Within r2SCAN, alpha-Hf (biaxial ε$_∥$ = -0.5%, (10$\bar{1}$0) plane) is found to have a resistivity ρ at 300 K of 27 uOhm cm. Experiment gives unstrained Hf (P63/mmc) a resistivity of 29.4 μΩ cm (273 K, electrical conductivity).
Within HSE06, SnGe in P-3m1 (at 2 GPa) is found to have a N(E) within ~0.2 eV of E$_F$ of 0.139 states/eV per atom.